DFT results

RPBE//rev-vdW-DF2 run on surface reaction H2(ads) + O(ads) → OH(ads) + H(ads) on Ru(10-15) bearing 8.9 preadsorbed O per nm², supercell area of 1.35 nm² (remark: not checked against measurements; the layer rearranges into a higher form than its reference, and a lower one may exist; the search may have missed a lower arrangement of the layer) finished: reaction energy (each species adsorbed separately) = -1.01 eV
r²SCAN+rVV10//rev-vdW-DF2 run on N2H4* → 2 NH2* on F-precovered Mo(110) (10.7 F/nm²), supercell area of 1.12 nm² (remark: not checked against measurements; the layer has a lower arrangement that the search missed) finished: reaction energy (each species adsorbed separately) = -2.41 eV
optB88-vdW//r²SCAN+rVV10 run on bare Co(0001), reaction [C2H5O]* + Hf(NMe2)4 → NMe2* + [C2H5O]Hf(NMe2)3 (Hf(NMe2)4 = tetrakis(dimethylamido)hafnium) at a full inhibitor layer of ethanol (bound by EtOH → C2H5O* + ½ H2; 5.4 per nm²), 1.47 nm² cell (remark: not checked against measurements) finished: reaction energy (from the separated reactants to the adsorbed products) = -0.33 eV
ωB97M-V//r²SCAN+rVV10 run on F-terminated amorphous HfO2 (6.7 F nm⁻²), reaction SiMe3(NMe2) → SiMe3* + NMe2* (SiMe3(NMe2) = (dimethylamino)trimethylsilane), surface cell area 1.19 nm² (remark: not checked against measurements; one patch of a glass that a learned potential made; the slab has a lower form) finished: reaction energy (from the separated reactants to the adsorbed products) = -1.27 eV
r²SCAN+rVV10//rev-vdW-DF2 run on decomposition SiI3* → SiI2* + I* over Ni-terminated δ-Ni2Si(100), indexed with b < a < c (remark: not checked against measurements; a bond is so stretched that an adsorbate may be little more than its pieces) finished: reaction energy (each species adsorbed separately) = -0.85 eV
r²SCAN+rVV10 run on amorphous SiO2 with 4.1 OH per nm², reaction [CHO2]* + MoCl5 → Cl* + [CHO2]MoCl4 at a full inhibitor layer of HCOOH (bound by HCOOH + OH* → CHO2* + H2O; 4.1 per nm²), 1.45 nm² cell (remark: not checked against measurements; one patch of a glass that a learned potential made; the slab has a lower form) finished: reaction energy (from the separated reactants to the adsorbed products) = -0.51 eV, reaction energy (from the separated reactants to the separated products) = 0.06 eV
RPBE//rev-vdW-DF2 run on elementary step CH2CO* + * → CH2C* + O* on W(110) (remark: not checked against measurements) finished: reaction energy (each species adsorbed separately) = -1.57 eV
RPBE//rev-vdW-DF2 run on the reaction cyclo[CH2CH2CHCHCH]* → CpH* + H* on Al-terminated Al3Ti(110) (remark: not checked against measurements) finished: reaction energy (each species adsorbed separately) = 0.51 eV
optB88-vdW//rev-vdW-DF2 run on CuI* + * → Cu* + I* on Al-terminated θ-CuAl2(001), with * a surface site (remark: this method puts whole depositions too far uphill; the surface itself rearranges) finished: reaction energy (each species adsorbed separately) = 0.21 eV
rev-vdW-DF2 run on the reaction MoO(NH)Cl4* → MoOCl4* + NH* on Mo/N-terminated β-Mo2N(001) (remark: this method puts whole depositions too far uphill) finished: reaction energy (each species adsorbed separately) = -2.27 eV
rev-vdW-DF2 run on Ti(CH3)2* → Ti(CH2)(CH3)* + H* on the Si-terminated C54-TiSi2(111) surface (remark: this method puts whole depositions too far uphill) finished: reaction energy (each species adsorbed separately) = -0.06 eV
HSE06-D3(BJ)//r²SCAN+rVV10 run on Si(001)-(2×1):H surface, apart from the reacting sites, reaction Si2H6(g) → SiH3* + SiH3* (dissociative adsorption; SiH3 goes to the Si atom and SiH3 to the Ga atom) at the two atoms of one dimer (bare Si and bare Ga), 2.36 nm² supercell (remark: not checked against measurements; its electronic state is in doubt) finished: reaction energy (from the separated reactants to the product) = -1.33 eV
rev-vdW-DF2 run on reaction HCl* → Cl* + H* on Si-terminated tetragonal MoSi2(112) precovered with 4.8 Cl per nm², supercell area of 1.24 nm² (remark: not checked against measurements; the surface itself rearranges; the layer rearranges into a higher form than its reference, and a lower one may exist) finished: reaction energy (each species adsorbed separately) = -0.89 eV
rev-vdW-DF2//r²SCAN+rVV10 run on clean TiN(100) surface, reaction MeSH → SMe* + H* (by S-H scission, on the surface's metal atoms; MeSH = methanethiol), surface cell area 1.16 nm² (remark: not checked against measurements) finished: reaction energy (from the separated reactants to the adsorbed products) = -0.90 eV
optB88-vdW//rev-vdW-DF2 run on elementary step SiHCl3* → SiCl3* + H* on the Ru/Si-terminated (110) surface of RuSi in the CsCl structure type (remark: not checked against measurements) finished: reaction energy (each species adsorbed separately) = -1.22 eV
HSE06-D3(BJ)//r²SCAN+rVV10 run on Si(001)-(2×1):H surface, apart from the reacting sites, reaction PH2* + H* → PH* + H2(g) (elimination from an adsorbed fragment; the group's H leaves with the other site's H, and its P atom bonds to that site) at the two atoms of one dimer (Si-PH2 and Si-H), 2.36 nm² supercell (remark: not checked against measurements) finished: reaction energy (to the separated products) = 1.22 eV, reaction energy (to the adsorbed products, before desorption) = 1.13 eV, desorption energy of the gaseous product = 0.09 eV
optB88-vdW//rev-vdW-DF2 run on bond-breaking step that turns adsorbed CH3CH(CH2)CH3 into adsorbed CH3C(CH2)CH3 plus hydrogen adatom on Al/Rh-terminated RhAl(110) (remark: not checked against measurements) finished: reaction energy (each species adsorbed separately) = -0.32 eV
rev-vdW-DF2 run on reaction SiCH2CHCH2* → CH2CHCH2* + Si* on Si-terminated MnP-type RhSi(011) (axes b < a < c) (remark: not checked against measurements) finished: reaction energy (each species adsorbed separately) = -0.01 eV
optB88-vdW//rev-vdW-DF2 run on conversion of adsorbed TaBr5 and adsorbed AlI2 into adsorbed TaBr4 and adsorbed AlBrI2 on Al-terminated Al3Ta(110) (remark: this method puts whole depositions too far uphill) finished: reaction energy (each species adsorbed separately) = -1.49 eV
rev-vdW-DF2 run on decomposition of adsorbed CF3CO to adsorbed CF3 and adsorbed CO on the Rh(111) surface (remark: not checked against measurements) finished: reaction energy (each species adsorbed separately) = -0.88 eV
rev-vdW-DF2 run on reaction HMe-amd* → Me-amd* + H* on Cu(111), HMe-amd: N,N'-dimethylacetamidine, Me-amd: N,N'-dimethylacetamidinate (remark: not checked against measurements) finished: reaction energy (each species adsorbed separately) = 0.02 eV
rev-vdW-DF2 run on surface reaction SiHCl3* → SiCl3* + H* on the Si-terminated IrSi(011) surface (axes b < a < c) (remark: not checked against measurements) finished: reaction energy (each species adsorbed separately) = -1.40 eV
rev-vdW-DF2//r²SCAN+rVV10 run on a-Si3N4 surface bearing 4.3 NH2 groups and 4.3 NH groups per nm², reaction [C2H3O2]* + MoO2Cl2 → Cl* + [C2H3O2]MoO2Cl at a full inhibitor layer of acetic acid (bound by AcOH + NH2* → C2H3O2* + NH3; 4.3 per nm²), less one molecule per cell,, surface cell area 1.16 nm² (remark: not checked against measurements; its edge-sharing tetrahedra may be unusually reactive; one patch of a glass that a learned potential made; the slab has a lower form) finished: reaction energy (from the separated reactants to the adsorbed products) = 0.09 eV, reaction energy (from the separated reactants to the separated products) = 0.20 eV
rev-vdW-DF2 run on the reaction AlH(N(CH3)2)* → AlH* + N(CH3)2* on Al/Ir-terminated IrAl(110) (remark: this method puts whole depositions too far uphill; a bond is so stretched that an adsorbate may be little more than its pieces) finished: reaction energy (each species adsorbed separately) = 0.85 eV
r²SCAN+rVV10//rev-vdW-DF2 run on surface reaction SiH2N(C(CH3)(NCH(CH3)2))(CH(CH3)2)(ads) → SiHN(C(CH3)(NCH(CH3)2))(CH(CH3)2)(ads) + H(ads) on NiSi2(111) (Si termination) (remark: not checked against measurements) finished: reaction energy (each species adsorbed separately) = -0.01 eV
r²SCAN+rVV10 run on amorphous SiCN:H dielectric whose H atomic fraction is 21% (represented by Si46N32C26H28), reaction Si-H + H2O → Si-OH + H2 of one molecule with one Si-H bond, attack at Si with 1 H, 1 N and 2 C nearest neighbors, breaking a typical 1.49 Å bond to H, itself attached to 1 Si (remark: this method missed its lab check on reaction energies; the glass is a bond-switching model; other bonds change too; this glass's gap and easiest reactions may be those of defects) finished: reaction energy (from the free gas and the empty glass, with the by-product removed to the gas, negative if favourable) = -0.95 eV
rev-vdW-DF2 run on bond-breaking step that turns adsorbed SiCl2CH2CHCH2 into adsorbed SiClCH2CHCH2 plus chlorine adatom on Ni/Si-terminated NiSi(111) (remark: not checked against measurements; the surface itself rearranges) finished: reaction energy (each species adsorbed separately) = -0.55 eV
PBE0-D3(BJ) on r²SCAN+rVV10 geometries run on amorphous AlN, reaction Al-N + HBr → Al-Br + H-N of one molecule with one Al-N bond, at one 1.9 Å bond picked as typical, with the attacked Al bonded to 4 N, and the leaving N to 4 Al at angles of 112°, 116° and 121° to the bond (remark: the same calculation in r2SCAN+rVV10 missed its lab check on reaction energies; a learned potential made the glass; other bonds change too; the search is unsure in glasses with a metal; the molecule falls apart with no barrier; the attacked bond doesn't fully break) finished: reaction energy (from the free gas and the empty glass, negative if favourable) = 2.91 eV
r²SCAN+rVV10//rev-vdW-DF2 run on the reaction SiHI2* → SiI2* + H* on Co/Si-terminated CoSi2(110) (remark: not checked against measurements; an adsorbate has partly split) finished: reaction energy (each species adsorbed separately) = -0.04 eV
RPBE//r²SCAN+rVV10 run on Ge(001)-(2×1):H surface, apart from the reacting sites, reaction Br* + H* → HBr(g) (recombinative desorption) at the two atoms of one dimer (Ge-Br and Ge-H), 2.56 nm² supercell (remark: not checked against measurements) finished: reaction energy (to the separated products) = 1.59 eV, reaction energy (to the adsorbed products, before desorption) = 1.61 eV, desorption energy of the gaseous product = -0.01 eV
RPBE//rev-vdW-DF2 run on reaction NHNH* → 2 NH* on N-terminated ε-TaN(10-11) (remark: not checked against measurements) finished: reaction energy (each species adsorbed separately) = -2.06 eV
r²SCAN+rVV10//rev-vdW-DF2 run on elementary step CH3CH2CH2CH* + * → CH3CH2CH2C* + H* on Ni(111) (remark: not checked against measurements) finished: reaction energy (each species adsorbed separately) = -0.53 eV